Calculated properties

RbKAuBi (P2<sub>1</sub>/m)
functional: r2SCAN+rVV10
net magnetization: 0.00 μB per atom

Li2Ba7SrMn2W2Te2O24 (R3m)
functional: r2SCAN+U
net magnetization: 0.00 μB per atom